Computed values

HfZrSi$_2$O$_8$ [No. 119], Al substituting for Si (site 2 of 2), 1-in-6 replacement by PBEsol → lattice constant a 6.613 Å, lattice constant c 6.042 Å, mean distance from the doped site to its 4 nearest neighbours 1.740 Å, change in volume per atom 1.102 %
ScNbB$_2$ [No. 31] by PBE → lattice constant a 3.162 Å, lattice constant b 6.475 Å, lattice constant c 4.772 Å, density 5.422 g/cm³, mean distance to the nearest neighbour 2.145 Å, shortest distance between two atoms 1.849 Å